DFT results

amorphous InGaZnO4 (cooled at 3 K/ps), O atom (bonded to 2 In and 1 Ga; 3.13 Å from the defect) at an O vacancy (charge +2; the missing O was bonded to 1 In, 1 Ga and 1 Zn; nearest metals Zn at 2.2 Å, Ga at 2.5 Å, In at 2.7 Å, Ga at 3.2 Å and In at 3.4 Å) by DFT-r2SCAN (remark: not checked against measurements; a learned potential made the glass; without the cell's charged background, about 0.2 eV higher per unit of positive charge; with the core hole its sign may differ) => initial-state O 1s core-level binding energy shift relative to the O average in the defect-free film 0.53 eV, O 1s binding energy shift in the initial-state approximation, relative to the same atom without the defect 0.62 eV